According to r²SCAN, Cd2Tl2Te3 (Pnma) has a formation energy of -0.47 eV/atom.
At the r²SCAN level, CaAlO(BO3) (Pnma) shows a formation energy of -3.13 eV/atom.
At the r²SCAN+U level, FeLiAs2O7 (P2_1) shows a formation energy of -1.67 eV/atom.
According to r²SCAN, Sn3Rh2La2Ge (Amm2) has a formation energy of -0.85 eV/atom.